DFT results

Stillinger-Weber (force field) predicts that Cd2Hg2SSe3 [Pm] has a volume of 27.1 Å³ per atom.
In experiments on Sc2O3 (C-type (bcc), Ia-3), the formation enthalpy is -1909 kJ/mol, or -3.957 eV/atom (298.15 K). r2SCAN gives Gd2S3-type scandium oxide [Pnma, orthorhombic] a formation energy of -3.72 eV per atom.
optB88-vdW predicts that Ta6CN5 [P-6m2, hexagonal] has a formation energy of -1.18 eV per atom.
vdW-DF3-opt1 predicts that VPd [P2/m] has a calculated band gap of 0.00 eV.
r2SCAN gives K4SeS3 [P3m1] a formation energy of -1.11 eV per atom.
PBEsol gives Sn3SeTe2 [P-3m1, trigonal] a volume of 29.3 Å³ per atom.
r2SCAN predicts that Sr2CaO3 [P-3m1, trigonal] (+1% biaxial strain in the (0001) plane) has a volume of 16.3 Å³ per atom.
optB88-vdW predicts that Nb2CSb MAX phase [P63/mmc, hexagonal] has a lowest optical phonon at the zone centre (negative if imaginary) of 90.58 cm⁻¹.
HSE06 predicts that Hf3SnO8 [P-43m, cubic] has a volume of 10.9 Å³ per atom.
r2SCAN+D3(BJ) gives Al2Cl2IBr3 [P1, triclinic] a volume of 27.6 Å³ per atom.
HLE17 predicts that CaCdSi2N4 [I-4, tetragonal] has a hole mass (harmonic mean over directions) of 1.486 m_e.
HSE06 predicts that LaAg2HgSi [I4mm, tetragonal] has a density of states within about 0.2 eV of the Fermi level of 0.349 states/eV per atom.
HSE06 gives PbSiS2Se2 [C2, monoclinic] a calculated smallest direct gap of 1.479 eV.
PET-OMAD-S (machine-learned potential) predicts that Ba3S2Te [P-3m1, trigonal] (on the lattice of Pb3S2Te) (remark: without LO-TO splitting) has a highest zone-center phonon frequency of 271 cm⁻¹.
PBEsol gives K2PtS2 [Immm, orthorhombic] (+3% biaxial strain in the (010) plane) a lowest optical phonon at the zone centre (negative if imaginary) of 82.45 cm⁻¹, a mean electronic relative permittivity of 5.679 and a long-wavelength refractive index (mean over directions) of 2.383.
HSE06 gives CdHBr [P1, triclinic] a calculated band gap of 2.72 eV.